Computed values

- (100)-oriented Fe8 Pt1 surface (#139), 12.8 Å slab: PBEsol net spin moment 2.4 Bohr magnetons per atom
- Ag1 Au3 Cs4 (#25), Zn_Ag center, 1 in every 4 substituted: r2SCAN+rVV10 (remark: doubtful: it includes the strain energy of another functional's geometry) substitution energy E_sub -0.1 eV
- Cu4 Pt5 (#1), neutral V_Cu center (site 2 of 4), 36-site supercell, μ_Pt at the Pt-rich limit: PBEsol defect formation energy 1.2 eV
- ScPtZn (Cmcm): rev-vdW-DF2 density of states within about 0.4 eV of the Fermi energy 0.491 states/eV per atom
- Cu2 Hf1 Ti3 (#99), neutral V_Cu center (13-fold site), supercell size: 24 atoms, reference: pure elements: OFR2 (remark: doubtful: it includes the strain energy of another functional's geometry) defect formation energy 1.5 eV
- As1 Ca2 Rh3 (#166), neutral H_i center, 24-atom host supercell: SOGGA density of states within about 0.4 eV of the Fermi energy 0.537 states/eV per atom
- Al1 O6 Si2 (#21), Ge_Al center, 1 in every 4 substituted: MACE-MPA-0 (machine-learned potential) substitution energy E_sub 1.5 eV
- In4 Ni2 Sc3 (#174), neutral Ni_In center (11-fold site), supercell size: 27 atoms, reference: pure elements: PBEsol (remark: doubtful) defect formation energy 0.3 eV